DFT results

compound & system & theory & remark & E$_B$(Ga 2p) − ⟨E$_B$(Ga 2p, defect-free film)⟩ [eV] \\
\hline
non-crystalline Ga$_2$O$_3$ & Ga atom (with a share of the trapped electrons; neighbours O at 1.89, 1.96, 1.97 and 2.17 Å; nearest metal Ga at 2.78 Å; 1.66 Å from the defect) at an O vacancy (charge 0; the missing O was bonded to 3 Ga; nearest metals Ga at 1.4 Å, Ga at 1.7 Å, Ga at 2.5 Å, Ga at 3.3 Å and Ga at 3.4 Å) & LAK ΔSCF on r2SCAN geometries & not checked against measurements; a learned potential made the glass & -0.05 \\